Computed values

crystal	case	theory	remark	Δz of the departing fragment at 13.3 fs [angstrom]	Δz of the departing fragment at 28.3 fs [angstrom]	Δz of the departing fragment at 43.3 fs [angstrom]	Δz of the departing fragment at 62.8 fs [angstrom]	Δz of the departing fragment at 85.3 fs [angstrom]	Δz of the departing fragment at 118.3 fs [angstrom]
hydroxylated monoclinic HfO2(001), with 7.6 bridging OH per nm², then modified (OH replaced by F: 5.7 per nm²)	recoil ejection of HfF from the surface, Hf at z_top − 1.16 Å (z_top = highest atom), HfF kicked as one unit along the outward normal with its shared ligands, bonded to the surface via 4 Hf-O, 1 Hf-F and 1 F-Hf, A = 1.06 nm², T = 0 K, 16.4 eV recoil, single trajectory, fragment = kicked atoms + ligands that went with them − any that came off	r2SCAN molecular dynamics	may be off, as the trajectory didn't conserve energy well	0.52	1.04	1.51	2.03	2.50	3.01